Formula; Space group; Case; Theory; Cubic force at classical thermal amplitudes (% of harmonic); Percentage contribution of four-phonon processes to the scattering of heat-carrying phonons; Wigner coherence term as a percentage of total κ_L
tetragonal ZrOTe; #129; for T = 300 K; r²SCAN+rVV10; 15; 4; 1
hexagonal LiIO3; #173; for T = 300 K; r²SCAN; 17; 11; 15
rhombohedral PtSe2; #166; for T = 600 K; r²SCAN+rVV10; 21; 13; 0.00
hexagonal CsNdO2; #194; for T = 600 K; r²SCAN; 27; 18; 10
cubic Y3Ga3Cr2O12; #230; for T = 600 K; r²SCAN+U; 20; 6; 22
rutile-type NiF2; -; for T = 300 K; r²SCAN+U; 19; 9; 1
Ba5V3O12F apatite; -; for T = 300 K; r²SCAN; 16; 16; 30
tetragonal Gd2O2Te; #139; for T = 600 K; r²SCAN; 21; 17; 8